1. YFeSi (Pnma): OFR2 D(E) averaged from about 0.4 eV below to about 0.4 eV above EF 1.050 states/eV per atom
2. Co8BC3 (C2/m), no spin: PBEsol D(E) averaged from about 0.4 eV below to about 0.4 eV above EF 1.100 states/eV per atom, energy difference ΔE relative to the calculation started from ferromagnetic (FM) order 0.14 meV per Co atom
3. PdNi12Ag3 (P4/mmm): r2SCAN D(E) averaged from about 0.4 eV below to about 0.4 eV above EF 1.137 states/eV per atom, electron spin polarization in an energy window around EF -72.84 %, maximum local spin moment 0.803 μB
4. BaSr2Ag3O6 (C2/m): rSCAN D(E) averaged from about 0.4 eV below to about 0.4 eV above EF 0.155 states/eV per atom
5. ZrRuSi (Pnma), +1.2% uniaxial strain along [001]: BEEF-vdW D(E) averaged from about 0.4 eV below to about 0.4 eV above EF 0.544 states/eV per atom
6. Ta2TiNb3C6 (P3m1): HSE06 D(E) averaged from about 0.4 eV below to about 0.4 eV above EF 0.334 states/eV per atom
7. TiNb3S8 (P-3m1), -2% biaxial strain in the (0001) plane: HSE06+D3(BJ) D(E) averaged from about 0.4 eV below to about 0.4 eV above EF 0.300 states/eV per atom
8. Ir4Rh4Zn4MgAl3 (P-42m): LDA (remark: doubtful) D(E) averaged from about 0.4 eV below to about 0.4 eV above EF 0.407 states/eV per atom
9. spinel CuRh2S4 (Fd-3m): r2SCAN D(E) averaged from about 0.4 eV below to about 0.4 eV above EF 0.506 states/eV per atom
10. MgLaYAl (F-43m): optB88-vdW D(E) averaged from about 0.4 eV below to about 0.4 eV above EF 0.748 states/eV per atom
11. Zn4InPbSi2As8 (Amm2), -1% uniaxial strain along [010]: LDA D(E) averaged from about 0.4 eV below to about 0.4 eV above EF 0.303 states/eV per atom
12. LaMnAl6 (P4/mmm), no spin: r2SCAN D(E) averaged from about 0.4 eV below to about 0.4 eV above EF 0.746 states/eV per atom, energy relative to the FM-initialized state 964.4 meV per Mn atom
13. Mg7P3 (P63mc): r2SCAN D(E) averaged from about 0.4 eV below to about 0.4 eV above EF 0.294 states/eV per atom
14. Mo10B4AsP (I422), -1% uniaxial strain along [100]: LDA D(E) averaged from about 0.4 eV below to about 0.4 eV above EF 0.660 states/eV per atom
15. Fe7InCN (P42/mmc): PBEsol D(E) averaged from about 0.4 eV below to about 0.4 eV above EF 1.123 states/eV per atom, electron spin polarization in an energy window around EF -28.47 %, maximum local spin moment 3.085 μB, ΔE vs. F-43m order 0.463 meV per atom
16. Fe2CoMn3 (P2/m), at 4 GPa: BLYP D(E) averaged from about 0.4 eV below to about 0.4 eV above EF 1.275 states/eV per atom, maximum local spin moment 1.139 μB
17. MgScTi4Co6 (I4/mmm), at 15 GPa: PBEsol D(E) averaged from about 0.4 eV below to about 0.4 eV above EF 0.856 states/eV per atom, maximum local spin moment 0.000 μB
18. Ni9AuSn2 (P4/mmm): r2SCAN D(E) averaged from about 0.4 eV below to about 0.4 eV above EF 0.919 states/eV per atom, electron spin polarization in an energy window around EF -48.03 %, maximum local spin moment 0.681 μB
19. Nb3Si5C8 (P3m1), at 3 GPa: PBEsol D(E) averaged from about 0.4 eV below to about 0.4 eV above EF 0.354 states/eV per atom
20. Rb2NaTa3Se9 (P-3m1): r2SCAN D(E) averaged from about 0.4 eV below to about 0.4 eV above EF 0.344 states/eV per atom
21. MoWCoNi2Si4 (P1): r2SCAN D(E) averaged from about 0.4 eV below to about 0.4 eV above EF 0.462 states/eV per atom
22. TaMoS2Te2 (P3m1): rev-vdW-DF2 D(E) averaged from about 0.4 eV below to about 0.4 eV above EF 0.527 states/eV per atom
23. delta-Ni2Si, -1.5% biaxial strain in the (100) plane: r2SCAN D(E) averaged from about 0.4 eV below to about 0.4 eV above EF 0.367 states/eV per atom, mean in-plane stress (negative in compression) -4.902 GPa
24. NbVMo4 (P21/m), +2.4% biaxial strain in the (001) plane, other dimensions held: PBEsol D(E) averaged from about 0.4 eV below to about 0.4 eV above EF 0.610 states/eV per atom, E_strain 29.46 meV per atom, mean in-plane stress (negative in compression) 12.18 GPa
25. Ti5Se6Te4 (P-3m1): EV93 D(E) averaged from about 0.4 eV below to about 0.4 eV above EF 0.462 states/eV per atom
26. Y6As5S (C2/m), +2% biaxial strain in the (001) plane: PBEsol D(E) averaged from about 0.4 eV below to about 0.4 eV above EF 0.172 states/eV per atom, E_strain 8.074 meV per atom, mean in-plane stress (negative in compression) 2.868 GPa
27. Nb11W (Cmmm): r2SCAN D(E) averaged from about 0.4 eV below to about 0.4 eV above EF 1.287 states/eV per atom, polycrystalline shear modulus in the Voigt-Reuss-Hill approximation 28.80 GPa, E_VRH 82.13 GPa, isotropic Poisson ratio (VRH) 0.426, vL (polycrystal) 4.872 km s⁻¹, isotropic aggregate VS 1.753 km s⁻¹
28. 1T-TaS2: HSEsol D(E) averaged from about 0.4 eV below to about 0.4 eV above EF 0.401 states/eV per atom
29. NbW3S7Se (P3m1), -0.75% biaxial strain in the (0001) plane: GFN1-xTB (tight binding) D(E) averaged from about 0.4 eV below to about 0.4 eV above EF 0.324 states/eV per atom
30. RhCoRu2Ni2 (Cm): LDA D(E) averaged from about 0.4 eV below to about 0.4 eV above EF 1.500 states/eV per atom, electron spin polarization in an energy window around EF -5.77 %, maximum local spin moment 1.088 μB
31. Ta2CoAl3 (P63/mmc): r2SCAN D(E) averaged from about 0.4 eV below to about 0.4 eV above EF 0.659 states/eV per atom
32. NbW3Se7Te (P3m1), -1.5% uniaxial strain along [1-100]: r²SCAN+D3(BJ) D(E) averaged from about 0.4 eV below to about 0.4 eV above EF 0.261 states/eV per atom, E_strain 2.140 meV per atom, uniaxial stress (tension positive) -2.010 GPa